Calculated properties

When La4Sn2O (space group I4/mmm) is calculated with OFR2 (remark: doubtful: it includes the strain energy of another functional's geometry), the ΔHf is -1.42 eV per atom. When Ca4IrRh2PtSi4 (space group Pm) is calculated with TM (remark: doubtful: it includes the strain energy of another functional's geometry), the ΔHf is -0.82 eV per atom. As measured, SnS (Pnma) has a formation enthalpy of -100 kJ/mol (298 K). When SnS (space group I4/m) is calculated with DFT (LDA) (remark: doubtful: it includes the strain energy of another functional's geometry), the ΔHf is -0.40 eV per atom. When BaMgAsF (space group P4/nmm) is calculated with SevenNet-l3i5+D3(BJ) (machine-learned potential), the ΔHf is -2.10 eV per atom.